DFT results

At the harmonic transition-state theory on r2SCAN+rVV10//rev-vdW-DF2 level, the reaction cyclo[C(CH2CH3)(O)CHCHCHCHCH]* → PhEt* + O* on Ru(0001) (PhEt: ethylbenzene) (remark: the same calculation in rev-vdW-DF2 missed its lab check on barriers) shows a log10(k$_1$/s⁻¹), forward step, T = 200 °C of 9.2, a log10(k$_1$/s⁻¹), forward step, T = 300 °C of 9.9, a log10(k$_1$/s⁻¹), forward step, T = 400 °C of 10.4 and a lg(k$_{rev}$/s⁻¹) at 300 °C, site-normalised, unit coverages of -4.7.
According to harmonic transition-state theory on r2SCAN+rVV10//rev-vdW-DF2, CO$_2$(ads) → CO(ads) + O(ads) on Mo(110) at an O precoverage of 6.2 nm⁻² (A = 1.12 nm²) (remark: the same calculation in rev-vdW-DF2 missed its lab check on clean surfaces' barriers; the layer rearranges into a higher form than its reference, and a lower one may exist) has a log10(k$_1$/s⁻¹), forward step, T = 200 °C of 10.6, a log10(k$_1$/s⁻¹), forward step, T = 300 °C of 11.1, a log10(k$_1$/s⁻¹), forward step, T = 400 °C of 11.5 and a lg(k$_{rev}$/s⁻¹) at 300 °C, site-normalised, unit coverages of -3.8.